First-principles data

| compound | symmetry | system | functional | width W of the frontier d bands [eV] | strongest hopping in the frontier d bands [eV] | spread of the frontier d orbitals' levels [eV] |
|---|---|---|---|---|---|---|
| Cu1 O2 Zn1 | C2/m | bands: r2scan | r2SCAN | 1.38 | 0.115 | 0.00 |